Task: estimate the PBE result for CoPtSi2 [Pmm2].
Answer: ρ 9.838 g/cc, average distance from each atom to its closest neighbor 2.355 Å, length of lattice vector a 3.215 Å, cell length b 3.241 Å, c lattice constant 5.024 Å and ⟨d_NN⟩ (Pt site, 6-fold coordination) 2.492 Å